{"formula": "Zr5NbB5", "sg": "C2/m", "xc": "r²SCAN", "mean separation ⟨d⟩ between boron and its 6 closest neighbors [Å]": 2.409}